Simulation summary

Formula & Symmetry & Case & Functional & Result \\
\hline
(110) GaMoTa$_{2}$ surface & P4/mmm & 9.4 Å slab & DFT-HSE06 & near-Fermi-level density of states (DOS, window half-width ≈ 0.2 eV) 0.539 states/eV per atom \\
(110) AlTi$_{2}$HfN surface & Cmcm & 6.0 Å slab & r2SCAN+SOC & near-Fermi-level density of states (DOS, window half-width ≈ 0.2 eV) 1.043 states/eV per atom \\
GaPdU & P$\bar{6}$2m & - & DFT-r2SCAN & near-Fermi-level density of states (DOS, window half-width ≈ 0.2 eV) 0.864 states/eV per atom; spin polarization P close to the Fermi level 43.83 %; maximum local spin moment 2.277 μB \\
(110) GaRu$_{2}$W surface & P4/mmm & 6.3 Å slab & DFT-r2SCAN & near-Fermi-level density of states (DOS, window half-width ≈ 0.2 eV) 0.844 states/eV per atom \\